Crystal, System, Theory, Remark, Result
"surface reaction SiF2N(CH3)2_ads → N(CH3)2_ads + SiF2_ads on Mo5Si3(110), Si termination", -, harmonic transition-state theory on rev-vdW-DF2, this method missed its lab check on barriers, "log10 of the forward rate constant in s⁻¹ (200 °C) 6.3; log10 of the forward rate constant in s⁻¹ (300 °C) 7.7; log10 of the forward rate constant in s⁻¹ (400 °C) 8.7; log10 of the backward rate constant in s⁻¹ (300 °C, per site at unit coverages) 4.5"
cyclo[CH(CH3)CH2CH2CH2CH2]* + * → cyclo[C(CH3)CH2CH2CH2CH2]* + H* over Ir(100), -, harmonic transition-state theory on optB88-vdW//rev-vdW-DF2, the same calculation in rev-vdW-DF2 missed its lab check on barriers, "log10 of the forward rate constant in s⁻¹ (200 °C) 6.2; log10 of the forward rate constant in s⁻¹ (300 °C) 7.3; log10 of the forward rate constant in s⁻¹ (400 °C) 8.1; log10 of the backward rate constant in s⁻¹ (300 °C, per site at unit coverages) 5.6; log10 of the reaction probability per collision from the gas (300 °C) -1.2"
reaction Al(acac)(CH3)2* → Al(CH3)2* + acac* on Al/Cu-terminated θ-CuAl2(101), acac: acetylacetonate, harmonic transition-state theory on optB88-vdW//rev-vdW-DF2, "the same calculation in rev-vdW-DF2 missed its lab check on barriers; the barrier may be far too high, as the path may not begin at the reactant's lowest pose; DFT didn't follow the whole path", "log10 of the forward rate constant in s⁻¹ (200 °C) 6.4; log10 of the forward rate constant in s⁻¹ (300 °C) 7.7; log10 of the forward rate constant in s⁻¹ (400 °C) 8.7; log10 of the backward rate constant in s⁻¹ (300 °C, per site at unit coverages) 8.2; log10 of the reaction probability per collision from the gas (300 °C) -1.1"
the reaction SiClF3* → SiClF2* + F* on Co/Si-terminated CoSi2(110), -, harmonic transition-state theory on RPBE//rev-vdW-DF2, "DFT didn't follow the whole path; the reactant is unbound in this method, so this means little", log10 of the forward rate constant in s⁻¹ (200 °C) -1.7; log10 of the forward rate constant in s⁻¹ (300 °C) 0.6; log10 of the forward rate constant in s⁻¹ (400 °C) 2.2
surface reaction Rh(CH3)(CO)2(ads) + H(ads) → Rh(CO)2(ads) + CH4(ads) on Rh(100), -, harmonic transition-state theory on optB88-vdW//rev-vdW-DF2, "the same calculation in rev-vdW-DF2 missed its lab check on barriers; the saddle is only one stage's, and another may be higher; DFT didn't follow the whole path", "log10 of the forward rate constant in s⁻¹ (200 °C, per site at unit coverages) 7.3; log10 of the forward rate constant in s⁻¹ (300 °C, per site at unit coverages) 8.3; log10 of the forward rate constant in s⁻¹ (400 °C, per site at unit coverages) 9.0; log10 of the backward rate constant in s⁻¹ (300 °C, per site at unit coverages) 4.9"
reaction Hf(NH2)CpCl3* → HfCp(NH)Cl3* + H* on Hf/N-terminated HfN(100), -, harmonic transition-state theory on r²SCAN+rVV10//rev-vdW-DF2, the same calculation in rev-vdW-DF2 missed its lab check on barriers, "log10 of the forward rate constant in s⁻¹ (200 °C) 3.1; log10 of the forward rate constant in s⁻¹ (300 °C) 4.8; log10 of the forward rate constant in s⁻¹ (400 °C) 5.9; log10 of the backward rate constant in s⁻¹ (300 °C, per site at unit coverages) -5.2"
"surface reaction Al(CH3)F2_ads → AlF2_ads + CH3_ads on NiAl(100), Al termination", -, harmonic transition-state theory on optB88-vdW//rev-vdW-DF2, the same calculation in rev-vdW-DF2 missed its lab check on barriers, "log10 of the forward rate constant in s⁻¹ (200 °C) 5.8; log10 of the forward rate constant in s⁻¹ (300 °C) 7.0; log10 of the forward rate constant in s⁻¹ (400 °C) 7.7; log10 of the backward rate constant in s⁻¹ (300 °C, per site at unit coverages) 7.8; log10 of the reaction probability per collision from the gas (300 °C) 0.0"
the reaction Ni(CO)2* → Ni(CO)* + CO* on Al-terminated Ni2Al3(10-11), -, harmonic transition-state theory on r²SCAN+rVV10//rev-vdW-DF2, the same calculation in rev-vdW-DF2 missed its lab check on barriers, "log10 of the forward rate constant in s⁻¹ (200 °C) 1.4; log10 of the forward rate constant in s⁻¹ (300 °C) 3.4; log10 of the forward rate constant in s⁻¹ (400 °C) 4.8; log10 of the backward rate constant in s⁻¹ (300 °C, per site at unit coverages) 6.9"
the reaction Ta(CH3)3Cl2* → Ta(CH3)3Cl* + Cl* on Al-terminated Al3Ta(110) precovered with 5.0 C2H5 per nm², 1.4 nm² cell, harmonic transition-state theory on rev-vdW-DF2, "this method missed its lab check on clean surfaces' barriers; the barrier may be too high, as the path starts above the reactants' lowest state; the layer rearranges into a higher form than its reference, and a lower one may exist; may be too fast, as any rise to the separated fragments isn't counted", "log10 of the forward rate constant in s⁻¹ (200 °C) 1.9; log10 of the forward rate constant in s⁻¹ (300 °C) 4.0; log10 of the forward rate constant in s⁻¹ (400 °C) 5.4; log10 of the reaction probability per collision from the gas (300 °C, if the layer doesn't block it) -9.9"
reaction SiHCl3* → SiCl3* + H* on Si-terminated NbSi2(10-12) precovered with 7.8 CH3 per nm², slab area 1.53 × 10⁻¹⁴ cm² per cell, harmonic transition-state theory on RPBE//rev-vdW-DF2, "the surface itself rearranges; the layer rearranges into a higher form than its reference, and a lower one may exist; may include a further rebuilding of the surface; the saddle is mainly another motion than the bond's breaking; may be too fast, as any rise to the separated fragments isn't counted; the reactant is unbound in this method, so this means little", log10 of the forward rate constant in s⁻¹ (200 °C) -8.6; log10 of the forward rate constant in s⁻¹ (300 °C) -5.0; log10 of the forward rate constant in s⁻¹ (400 °C) -2.5
reaction Si3H8* → SiH3SiH2* + SiH3* on Ni/Si-terminated NiSi(111) precovered with 0.6 iPr-dad per nm², "1.54 nm² cell, iPr-dad: 1,4-diisopropyl-1,4-diazabutadiene", harmonic transition-state theory on optB88-vdW//rev-vdW-DF2, "the same calculation in rev-vdW-DF2 missed its lab check on clean surfaces' barriers; an adsorbed state may be short-lived; a lower path, on which other bonds change too, may exist", log10 of the forward rate constant in s⁻¹ (200 °C) 3.1; log10 of the forward rate constant in s⁻¹ (300 °C) 4.4; log10 of the forward rate constant in s⁻¹ (400 °C) 5.3
*HCOOH → *CHOH + *O on Ru(0001) predosed with fluorine to 11.8 atoms nm⁻², slab area 1.02 × 10⁻¹⁴ cm² per cell, harmonic transition-state theory on r²SCAN+rVV10//rev-vdW-DF2, the same calculation in rev-vdW-DF2 missed its lab check on clean surfaces' barriers, "log10 of the forward rate constant in s⁻¹ (200 °C) -4.2; log10 of the forward rate constant in s⁻¹ (300 °C) -1.4; log10 of the forward rate constant in s⁻¹ (400 °C) 0.6; log10 of the backward rate constant in s⁻¹ (300 °C, per site at unit coverages) 8.0; log10 of the reaction probability per collision from the gas (300 °C, if the layer doesn't block it) -6.1"
the reaction Zr(N(CH3)2)3(Cp)* → Zr(CH3NCH2)(N(CH3)2)2(Cp)* + H* on Al-terminated D023-ZrAl3(110), -, harmonic transition-state theory on optB88-vdW//rev-vdW-DF2, the same calculation in rev-vdW-DF2 missed its lab check on barriers, "log10 of the forward rate constant in s⁻¹ (200 °C) 5.3; log10 of the forward rate constant in s⁻¹ (300 °C) 6.4; log10 of the forward rate constant in s⁻¹ (400 °C) 7.2; log10 of the backward rate constant in s⁻¹ (300 °C, per site at unit coverages) 1.6; log10 of the reaction probability per collision from the gas (300 °C) -0.6"
reaction Al(C2H5)3* → Al(C2H5)2* + C2H5* on Al-terminated RuAl(100) precovered with 2.5 (EtCp) per nm², slab area 1.61 × 10⁻¹⁴ cm² per cell, harmonic transition-state theory on r²SCAN+rVV10//rev-vdW-DF2, "the same calculation in rev-vdW-DF2 missed its lab check on clean surfaces' barriers; the barrier may be far too high, as the path may not begin at the reactant's lowest pose; the layer rearranges into a higher form than its reference, and a lower one may exist; the search may have missed a lower arrangement of the layer; no saddle, and the path may rise further; may be too fast, as any rise to the separated fragments isn't counted", log10 of the forward rate constant in s⁻¹ (200 °C) -3.3; log10 of the forward rate constant in s⁻¹ (300 °C) -0.8; log10 of the forward rate constant in s⁻¹ (400 °C) 1.0
elementary step CH3CH(CH3)O* → CH3CH(CH2)O* + H* at the Si/Ti-terminated (0001) surface of Ti5Si3, -, harmonic transition-state theory on r²SCAN+rVV10//rev-vdW-DF2, "the same calculation in rev-vdW-DF2 missed its lab check on barriers; run without spin, with rev-vdW-DF2's change with spin added; the program warned about an electronic state; further bonds break past the saddle", "log10 of the forward rate constant in s⁻¹ (200 °C) 2.5; log10 of the forward rate constant in s⁻¹ (300 °C) 4.2; log10 of the forward rate constant in s⁻¹ (400 °C) 5.4; log10 of the backward rate constant in s⁻¹ (300 °C, per site at unit coverages) -1.7"
reaction CN* → C* + N* on Al/Cu-terminated η2-CuAl(001) (axes b < c < a), -, harmonic transition-state theory on RPBE//rev-vdW-DF2, -, "log10 of the forward rate constant in s⁻¹ (200 °C) -19.1; log10 of the forward rate constant in s⁻¹ (300 °C) -13.7; log10 of the forward rate constant in s⁻¹ (400 °C) -9.8; log10 of the backward rate constant in s⁻¹ (300 °C, per site at unit coverages) -3.7"
elementary step MoCl* → Mo* + Cl* on the Si-terminated Mo3Si(110) surface bearing 5.9 pre-adsorbed Si per nm², slab area 1.35 × 10⁻¹⁴ cm² per cell, harmonic transition-state theory on rev-vdW-DF2, this method missed its lab check on clean surfaces' barriers; the surface itself rearranges, log10 of the forward rate constant in s⁻¹ (200 °C) 7.6; log10 of the forward rate constant in s⁻¹ (300 °C) 8.5; log10 of the forward rate constant in s⁻¹ (400 °C) 9.2
bond-breaking step Mo(CH2CHCHCH2)3* → Mo(CH2CHCHCH2)2(CH2CHCCH2)* + hydrogen adatom on molybdenum (110) with a preadsorbed CH2CHCHCH2 density of 1.7 nm⁻², slab area 1.75 × 10⁻¹⁴ cm² per cell, harmonic transition-state theory on RPBE//rev-vdW-DF2, "may be too fast, as any rise to the separated fragments isn't counted", log10 of the forward rate constant in s⁻¹ (200 °C) 6.5; log10 of the forward rate constant in s⁻¹ (300 °C) 7.7; log10 of the forward rate constant in s⁻¹ (400 °C) 8.5
the reaction SiH3Cl* → SiH2Cl* + H* on Si-terminated NiSi2(111) precovered with 5.2 CH2CHCH2 per nm², 1.15 nm² cell, harmonic transition-state theory on r²SCAN+rVV10//rev-vdW-DF2, "the same calculation in rev-vdW-DF2 missed its lab check on clean surfaces' barriers; the surface itself rearranges; the layer has a lower arrangement that the search missed; the layer rearranges into a higher form than its reference, and a lower one may exist; the search may have missed a lower arrangement of the layer", "log10 of the forward rate constant in s⁻¹ (200 °C) -1.4; log10 of the forward rate constant in s⁻¹ (300 °C) 0.8; log10 of the forward rate constant in s⁻¹ (400 °C) 2.3; log10 of the backward rate constant in s⁻¹ (300 °C, per site at unit coverages) -5.8"
reaction W(cyclo[CCHCHCHCHCH])* → W* + cyclo[CCHCHCHCHCH]* on Si-terminated tetragonal WSi2(112) precovered with 14.5 Si per nm², slab area 1.24 × 10⁻¹⁴ cm² per cell, harmonic transition-state theory on r²SCAN+rVV10//rev-vdW-DF2, "the same calculation in rev-vdW-DF2 missed its lab check on clean surfaces' barriers; the surface itself rearranges; the layer rearranges into a higher form than its reference, and a lower one may exist; the search may have missed a lower arrangement of the layer", log10 of the forward rate constant in s⁻¹ (200 °C) 6.0; log10 of the forward rate constant in s⁻¹ (300 °C) 7.4; log10 of the forward rate constant in s⁻¹ (400 °C) 8.4
SiH3OCH3* decomposition to CH3O* and SiH3* over the Si-terminated (210) facet of HfSi (lattice parameters ordered b < c < a), -, harmonic transition-state theory on r²SCAN+rVV10//rev-vdW-DF2, the same calculation in rev-vdW-DF2 missed its lab check on barriers, "log10 of the forward rate constant in s⁻¹ (200 °C) 10.0; log10 of the forward rate constant in s⁻¹ (300 °C) 10.5; log10 of the forward rate constant in s⁻¹ (400 °C) 10.8; log10 of the backward rate constant in s⁻¹ (300 °C, per site at unit coverages) 8.2; log10 of the reaction probability per collision from the gas (300 °C) 0.0"
formation of MoO(NH2)Cl3* and HCl* from MoO(HCl)(NH2)Cl3* on the Mo/N-terminated (001) facet of β-phase Mo2N, -, harmonic transition-state theory on RPBE//rev-vdW-DF2, "only an estimate, as no saddle converged", "log10 of the forward rate constant in s⁻¹ (200 °C) 13.0; log10 of the forward rate constant in s⁻¹ (300 °C) 13.1; log10 of the forward rate constant in s⁻¹ (400 °C) 13.1; log10 of the backward rate constant in s⁻¹ (300 °C, per site at unit coverages) -10.9"
reaction Sc(Me-amd)Cp2* → Sc(Me-amd)(Cp)* + (Cp)* on Al/Sc-terminated Al3Sc(111) precovered with 6.9 CH3 per nm², "2.03 nm² cell, Me-amd: N,N'-dimethylacetamidinate", harmonic transition-state theory on rev-vdW-DF2, "this method missed its lab check on clean surfaces' barriers; only an estimate, as no saddle converged; may be too fast, as any rise to the separated fragments isn't counted", "log10 of the forward rate constant in s⁻¹ (200 °C) -8.0; log10 of the forward rate constant in s⁻¹ (300 °C) -4.6; log10 of the forward rate constant in s⁻¹ (400 °C) -2.1; log10 of the reaction probability per collision from the gas (300 °C, if the layer doesn't block it) -18.0"
the reaction H2* → 2 H* on Al/Rh-terminated RhAl(110) precovered with 13.8 H per nm², 1.01 nm² cell, harmonic transition-state theory on optB88-vdW//rev-vdW-DF2, the same calculation in rev-vdW-DF2 missed its lab check on clean surfaces' barriers; getting through the layer probably has a higher barrier, "log10 of the forward rate constant in s⁻¹ (200 °C) 6.7; log10 of the forward rate constant in s⁻¹ (300 °C) 7.2; log10 of the forward rate constant in s⁻¹ (400 °C) 7.6; log10 of the backward rate constant in s⁻¹ (300 °C, per site at unit coverages) 11.5; log10 of the reaction probability per collision from the gas (300 °C, if the layer doesn't block it) -4.0"
"F-transfer step from adsorbed PFO to the Co(0001) surface, PFO* → PO* + F*", -, harmonic transition-state theory on r²SCAN+rVV10//rev-vdW-DF2, the same calculation in rev-vdW-DF2 missed its lab check on barriers, "log10 of the forward rate constant in s⁻¹ (200 °C) 4.8; log10 of the forward rate constant in s⁻¹ (300 °C) 6.3; log10 of the forward rate constant in s⁻¹ (400 °C) 7.4; log10 of the backward rate constant in s⁻¹ (300 °C, per site at unit coverages) 4.5"